{"formula": "diamond cubic Si", "sg": "Fd-3m", "case": "Te on Si's site next to Zn on Si's site, in its lowest form at each charge", "xc": "HSE06", "change in formation energy at a hydrostatic volume change of -1.5% (charge 0) [meV]": 131, "change in formation energy at a hydrostatic volume change of +1.5% (charge 0) [meV]": -130, "change in formation energy at -2% biaxial strain in the (001) plane in the most favourable orientation (charge 0) [meV]": 209, "change in formation energy at +2% biaxial strain in the (001) plane in the most favourable orientation (charge 0) [meV]": -230, "change in formation energy at -1% strain under uniaxial stress along [110] in the most favourable orientation (charge 0) [meV]": 43, "change in formation energy at +1% strain under uniaxial stress along [110] in the most favourable orientation (charge 0) [meV]": -58}
{"formula": "rutile germania", "case": "Pt_Ge, lowest-energy configuration for each charge state", "xc": "HSE06", "remark": "the supercell may bias an open shell's anisotropy; not checked against measurements", "change in formation energy at a hydrostatic volume change of -1.5% (charge +1, Fermi level at the valence band top) [meV]": 101, "change in formation energy at a hydrostatic volume change of +1.5% (charge +1, Fermi level at the valence band top) [meV]": -96, "change in formation energy at -2% biaxial strain in the (001) plane (charge +1, Fermi level at the valence band top) [meV]": 58, "change in formation energy at -1% strain under uniaxial stress along [100] (charge +1, Fermi level at the valence band top) [meV]": -2, "change in formation energy at +1% strain under uniaxial stress along [100] (charge +1, Fermi level at the valence band top) [meV]": -14}
{"formula": "HfSiO4 (hafnium silicate)", "sg": "I4_1/amd", "case": "B_Si-Ti_Hf associate, lowest-energy configuration for each charge state", "xc": "HSE06", "remark": "not checked against measurements", "change in formation energy at a hydrostatic volume change of -1.5% (charge -1, Fermi level at the valence band top) [meV]": -261, "change in formation energy at a hydrostatic volume change of +1.5% (charge -1, Fermi level at the valence band top) [meV]": 229, "change in formation energy at -2% biaxial strain in the (001) plane (charge -1, Fermi level at the valence band top) [meV]": -555, "change in formation energy at +2% biaxial strain in the (001) plane (charge -1, Fermi level at the valence band top) [meV]": 346, "change in formation energy at -1% strain under uniaxial stress along [100] in the most favourable orientation (charge -1, Fermi level at the valence band top) [meV]": -124, "change in formation energy at +1% strain under uniaxial stress along [100] in the most favourable orientation (charge -1, Fermi level at the valence band top) [meV]": 97}
{"formula": "cubic diamond (carbon)", "case": "As_C-C_i associate, lowest-energy configuration for each charge state", "xc": "HSE06", "change in formation energy at a hydrostatic volume change of -1.5% (charge -1, Fermi level at the valence band top) [meV]": 932, "change in formation energy at a hydrostatic volume change of +1.5% (charge -1, Fermi level at the valence band top) [meV]": -909, "change in formation energy at -2% biaxial strain in the (001) plane in the most favourable orientation (charge -1, Fermi level at the valence band top) [meV]": 1077, "change in formation energy at +2% biaxial strain in the (001) plane in the most favourable orientation (charge -1, Fermi level at the valence band top) [meV]": -2832, "change in formation energy at -1% strain under uniaxial stress along [110] in the most favourable orientation (charge -1, Fermi level at the valence band top) [meV]": 202, "change in formation energy at +1% strain under uniaxial stress along [110] in the most favourable orientation (charge -1, Fermi level at the valence band top) [meV]": -787}
{"formula": "monoclinic hafnia", "sg": "P2_1/c", "case": "In_Hf-Mg_Hf associate, lowest-energy configuration for each charge state", "xc": "HSE06", "remark": "not checked against measurements", "change in formation energy at a hydrostatic volume change of -1.5% (charge -1, Fermi level at the valence band top) [meV]": 64, "change in formation energy at a hydrostatic volume change of +1.5% (charge -1, Fermi level at the valence band top) [meV]": -30, "change in formation energy at -2% biaxial strain in the (001) plane (charge -1, Fermi level at the valence band top) [meV]": 102, "change in formation energy at +2% biaxial strain in the (001) plane (charge -1, Fermi level at the valence band top) [meV]": -144, "change in formation energy at -1% strain under uniaxial stress along [100] (charge -1, Fermi level at the valence band top) [meV]": 81, "change in formation energy at +1% strain under uniaxial stress along [100] (charge -1, Fermi level at the valence band top) [meV]": -77}
{"formula": "HfZrO4 (HZO)", "sg": "Pc", "case": "Sc_Hf-Y_Zr associate, ordered phase of the alloy, minimum-energy defect configuration at each q", "xc": "HSE06", "remark": "the pair may not be bound; not checked against measurements", "change in formation energy at a hydrostatic volume change of -1.5% (charge -2, Fermi level at the valence band top) [meV]": 165, "change in formation energy at a hydrostatic volume change of +1.5% (charge -2, Fermi level at the valence band top) [meV]": -154, "change in formation energy at -2% biaxial strain in the (001) plane (charge -2, Fermi level at the valence band top) [meV]": 237, "change in formation energy at +2% biaxial strain in the (001) plane (charge -2, Fermi level at the valence band top) [meV]": -228, "change in formation energy at -1% strain under uniaxial stress along [100] (charge -2, Fermi level at the valence band top) [meV]": -15, "change in formation energy at +1% strain under uniaxial stress along [100] (charge -2, Fermi level at the valence band top) [meV]": 13}
{"formula": "4H-silicon carbide", "sg": "P6_3mc", "case": "B_C-Si_C associate, lowest-energy configuration for each charge state", "xc": "HSE06", "remark": "not checked against measurements", "change in formation energy at a hydrostatic volume change of -1.5% (charge -1, Fermi level at the valence band top) [meV]": 454, "change in formation energy at a hydrostatic volume change of +1.5% (charge -1, Fermi level at the valence band top) [meV]": -445, "change in formation energy at -2% biaxial strain in the (001) plane (charge -1, Fermi level at the valence band top) [meV]": 996, "change in formation energy at +2% biaxial strain in the (001) plane (charge -1, Fermi level at the valence band top) [meV]": -1132, "change in formation energy at -1% strain under uniaxial stress along [100] in the most favourable orientation (charge -1, Fermi level at the valence band top) [meV]": 133, "change in formation energy at +1% strain under uniaxial stress along [100] in the most favourable orientation (charge -1, Fermi level at the valence band top) [meV]": -251}
{"formula": "C-type yttria", "case": "Ca_Y-Hf_Y associate, lowest-energy configuration for each charge state", "xc": "HSE06", "remark": "the supercell may bias an open shell's anisotropy; unreliable, as a carrier is only weakly bound; not checked against measurements", "change in formation energy at a hydrostatic volume change of -1.5% (charge -1, Fermi level at the valence band top) [meV]": -37, "change in formation energy at a hydrostatic volume change of +1.5% (charge -1, Fermi level at the valence band top) [meV]": 32, "change in formation energy at -2% biaxial strain in the (001) plane in the most favourable orientation (charge -1, Fermi level at the valence band top) [meV]": -92, "change in formation energy at +2% biaxial strain in the (001) plane in the most favourable orientation (charge -1, Fermi level at the valence band top) [meV]": -15, "change in formation energy at -1% strain under uniaxial stress along [110] in the most favourable orientation (charge -1, Fermi level at the valence band top) [meV]": -31, "change in formation energy at +1% strain under uniaxial stress along [110] in the most favourable orientation (charge -1, Fermi level at the valence band top) [meV]": -14}
{"formula": "α-Al2O3", "sg": "R-3c", "case": "C on Al's site next to Hf on Al's site, in its lowest form at each charge", "xc": "HSE06", "remark": "not checked against measurements", "change in formation energy at a hydrostatic volume change of -1.5% (charge +2, Fermi level at the valence band top) [meV]": 320, "change in formation energy at a hydrostatic volume change of +1.5% (charge +2, Fermi level at the valence band top) [meV]": -319, "change in formation energy at -2% biaxial strain in the (001) plane (charge +2, Fermi level at the valence band top) [meV]": 619, "change in formation energy at +2% biaxial strain in the (001) plane (charge +2, Fermi level at the valence band top) [meV]": -221, "change in formation energy at -1% strain under uniaxial stress along [100] (charge +2, Fermi level at the valence band top) [meV]": 110, "change in formation energy at +1% strain under uniaxial stress along [100] (charge +2, Fermi level at the valence band top) [meV]": -36}
{"formula": "ZB indium phosphide", "case": "Ru_In, lowest-energy configuration for each charge state", "xc": "HSE06", "change in formation energy at a hydrostatic volume change of -1.5% (charge +1, Fermi level at the valence band top) [meV]": -106, "change in formation energy at a hydrostatic volume change of +1.5% (charge +1, Fermi level at the valence band top) [meV]": 102, "change in formation energy at -2% biaxial strain in the (001) plane in the most favourable orientation (charge +1, Fermi level at the valence band top) [meV]": -60, "change in formation energy at +2% biaxial strain in the (001) plane in the most favourable orientation (charge +1, Fermi level at the valence band top) [meV]": 253, "change in formation energy at -1% strain under uniaxial stress along [110] in the most favourable orientation (charge +1, Fermi level at the valence band top) [meV]": 19, "change in formation energy at +1% strain under uniaxial stress along [110] in the most favourable orientation (charge +1, Fermi level at the valence band top) [meV]": 64}
{"formula": "zinc-blende aluminum arsenide", "sg": "F-43m", "case": "O_As-V_Al associate, lowest-energy configuration for each charge state", "xc": "HSE06", "remark": "not checked against measurements", "change in formation energy at a hydrostatic volume change of -1.5% (charge -1, Fermi level at the valence band top) [meV]": -246, "change in formation energy at a hydrostatic volume change of +1.5% (charge -1, Fermi level at the valence band top) [meV]": 220, "change in formation energy at +2% biaxial strain in the (001) plane in the most favourable orientation (charge -1, Fermi level at the valence band top) [meV]": 96, "change in formation energy at -1% strain under uniaxial stress along [110] in the most favourable orientation (charge -1, Fermi level at the valence band top) [meV]": -215, "change in formation energy at +1% strain under uniaxial stress along [110] in the most favourable orientation (charge -1, Fermi level at the valence band top) [meV]": -2}
{"formula": "cubic boron nitride", "case": "Be_B-V_N associate, lowest-energy configuration for each charge state", "xc": "HSE06", "remark": "not checked against measurements", "change in formation energy at a hydrostatic volume change of -1.5% (charge 0) [meV]": 9, "change in formation energy at a hydrostatic volume change of +1.5% (charge 0) [meV]": -20, "change in formation energy at -2% biaxial strain in the (001) plane in the most favourable orientation (charge 0) [meV]": -28, "change in formation energy at +2% biaxial strain in the (001) plane in the most favourable orientation (charge 0) [meV]": -84, "change in formation energy at -1% strain under uniaxial stress along [110] in the most favourable orientation (charge 0) [meV]": -14, "change in formation energy at +1% strain under uniaxial stress along [110] in the most favourable orientation (charge 0) [meV]": -32}
{"formula": "cuprite copper(I) oxide", "case": "Zn_Cu-V_O associate, lowest-energy configuration for each charge state", "xc": "HSE06", "remark": "not checked against measurements", "change in formation energy at a hydrostatic volume change of -1.5% (charge -1, Fermi level at the valence band top) [meV]": -134, "change in formation energy at a hydrostatic volume change of +1.5% (charge -1, Fermi level at the valence band top) [meV]": 111, "change in formation energy at -2% biaxial strain in the (001) plane in the most favourable orientation (charge -1, Fermi level at the valence band top) [meV]": -121, "change in formation energy at +2% biaxial strain in the (001) plane in the most favourable orientation (charge -1, Fermi level at the valence band top) [meV]": -74, "change in formation energy at -1% strain under uniaxial stress along [110] in the most favourable orientation (charge -1, Fermi level at the valence band top) [meV]": -44, "change in formation energy at +1% strain under uniaxial stress along [110] in the most favourable orientation (charge -1, Fermi level at the valence band top) [meV]": -28}
{"formula": "zinc-blende gallium phosphide", "case": "N_P-Si_Ga associate, lowest-energy configuration for each charge state", "xc": "HSE06", "remark": "not checked against measurements", "change in formation energy at a hydrostatic volume change of -1.5% (charge 0) [meV]": -207, "change in formation energy at a hydrostatic volume change of +1.5% (charge 0) [meV]": 196, "change in formation energy at -2% biaxial strain in the (001) plane in the most favourable orientation (charge 0) [meV]": -358, "change in formation energy at +2% biaxial strain in the (001) plane in the most favourable orientation (charge 0) [meV]": 266, "change in formation energy at -1% strain under uniaxial stress along [110] in the most favourable orientation (charge 0) [meV]": -83}
{"formula": "bixbyite In2O3", "sg": "Ia-3", "case": "Zn on In's site next to Zr on In's site, in its lowest form at each charge", "xc": "HSE06", "remark": "not checked against measurements", "change in formation energy at a hydrostatic volume change of -1.5% (charge 0) [meV]": -76, "change in formation energy at a hydrostatic volume change of +1.5% (charge 0) [meV]": 71, "change in formation energy at -2% biaxial strain in the (001) plane in the most favourable orientation (charge 0) [meV]": -134, "change in formation energy at +2% biaxial strain in the (001) plane in the most favourable orientation (charge 0) [meV]": 61, "change in formation energy at -1% strain under uniaxial stress along [110] in the most favourable orientation (charge 0) [meV]": -31, "change in formation energy at +1% strain under uniaxial stress along [110] in the most favourable orientation (charge 0) [meV]": 11}
{"formula": "w-aluminum nitride", "case": "Si_Al-Zr_Al associate, lowest-energy configuration for each charge state", "xc": "HSE06", "remark": "the pair may not be bound; not checked against measurements", "change in formation energy at a hydrostatic volume change of -1.5% (charge +2, Fermi level at the valence band top) [meV]": 108, "change in formation energy at a hydrostatic volume change of +1.5% (charge +2, Fermi level at the valence band top) [meV]": -103, "change in formation energy at -2% biaxial strain in the (001) plane (charge +2, Fermi level at the valence band top) [meV]": -14, "change in formation energy at +2% biaxial strain in the (001) plane (charge +2, Fermi level at the valence band top) [meV]": 21, "change in formation energy at -1% strain under uniaxial stress along [100] in the most favourable orientation (charge +2, Fermi level at the valence band top) [meV]": -22, "change in formation energy at +1% strain under uniaxial stress along [100] in the most favourable orientation (charge +2, Fermi level at the valence band top) [meV]": -11}
{"formula": "Si2N2O", "sg": "Cmc21", "case": "C on N's site next to interstitial H, in its lowest form at each charge", "xc": "HSE06", "remark": "not checked against measurements", "change in formation energy at a hydrostatic volume change of -1.5% (charge 0) [meV]": 32, "change in formation energy at a hydrostatic volume change of +1.5% (charge 0) [meV]": -39, "change in formation energy at -2% biaxial strain in the (001) plane (charge 0) [meV]": 4, "change in formation energy at +2% biaxial strain in the (001) plane (charge 0) [meV]": -73, "change in formation energy at -1% strain under uniaxial stress along [100] (charge 0) [meV]": 0, "change in formation energy at +1% strain under uniaxial stress along [100] (charge 0) [meV]": -4}
{"formula": "monoclinic ZrO2", "sg": "P21/c", "case": "Nb on Zr's site next to Sc on Zr's site, in its lowest form at each charge", "xc": "HSE06", "remark": "the pair may not be bound; the supercell may bias an open shell's anisotropy; not checked against measurements", "change in formation energy at a hydrostatic volume change of -1.5% (charge -2, Fermi level at the valence band top) [meV]": 42, "change in formation energy at a hydrostatic volume change of +1.5% (charge -2, Fermi level at the valence band top) [meV]": -5, "change in formation energy at -2% biaxial strain in the (001) plane (charge -2, Fermi level at the valence band top) [meV]": 238, "change in formation energy at +2% biaxial strain in the (001) plane (charge -2, Fermi level at the valence band top) [meV]": -157, "change in formation energy at -1% strain under uniaxial stress along [100] (charge -2, Fermi level at the valence band top) [meV]": 84, "change in formation energy at +1% strain under uniaxial stress along [100] (charge -2, Fermi level at the valence band top) [meV]": -80}
{"formula": "zinc-blende GaAs", "sg": "F-43m", "case": "As on Ga's site next to Be on Ga's site, in its lowest form at each charge", "xc": "HSE06", "change in formation energy at a hydrostatic volume change of -1.5% (charge +1, Fermi level at the valence band top) [meV]": -63, "change in formation energy at a hydrostatic volume change of +1.5% (charge +1, Fermi level at the valence band top) [meV]": 59, "change in formation energy at -2% biaxial strain in the (001) plane in the most favourable orientation (charge +1, Fermi level at the valence band top) [meV]": -29, "change in formation energy at +2% biaxial strain in the (001) plane in the most favourable orientation (charge +1, Fermi level at the valence band top) [meV]": 220, "change in formation energy at -1% strain under uniaxial stress along [110] in the most favourable orientation (charge +1, Fermi level at the valence band top) [meV]": 33, "change in formation energy at +1% strain under uniaxial stress along [110] in the most favourable orientation (charge +1, Fermi level at the valence band top) [meV]": 54}
{"formula": "MgO", "sg": "Fm-3m", "case": "Sc on Mg's site next to Sc on Mg's site, in its lowest form at each charge", "xc": "HSE06", "remark": "the supercell may bias an open shell's anisotropy; not checked against measurements", "change in formation energy at a hydrostatic volume change of -1.5% (charge +1, Fermi level at the valence band top) [meV]": 152, "change in formation energy at a hydrostatic volume change of +1.5% (charge +1, Fermi level at the valence band top) [meV]": -144, "change in formation energy at -2% biaxial strain in the (001) plane in the most favourable orientation (charge +1, Fermi level at the valence band top) [meV]": 353, "change in formation energy at +2% biaxial strain in the (001) plane in the most favourable orientation (charge +1, Fermi level at the valence band top) [meV]": -228, "change in formation energy at -1% strain under uniaxial stress along [110] in the most favourable orientation (charge +1, Fermi level at the valence band top) [meV]": 79, "change in formation energy at +1% strain under uniaxial stress along [110] in the most favourable orientation (charge +1, Fermi level at the valence band top) [meV]": -48}
{"formula": "alpha-quartz SiO2", "sg": "P3221", "case": "As on Si's site next to Sn on Si's site, in its lowest form at each charge", "xc": "HSE06", "remark": "not checked against measurements", "change in formation energy at a hydrostatic volume change of -1.5% (charge +1, Fermi level at the valence band top) [meV]": 17, "change in formation energy at a hydrostatic volume change of +1.5% (charge +1, Fermi level at the valence band top) [meV]": -8, "change in formation energy at -2% biaxial strain in the (001) plane (charge +1, Fermi level at the valence band top) [meV]": 31, "change in formation energy at +2% biaxial strain in the (001) plane (charge +1, Fermi level at the valence band top) [meV]": 5, "change in formation energy at -1% strain under uniaxial stress along [100] in the most favourable orientation (charge +1, Fermi level at the valence band top) [meV]": -36, "change in formation energy at +1% strain under uniaxial stress along [100] in the most favourable orientation (charge +1, Fermi level at the valence band top) [meV]": -21}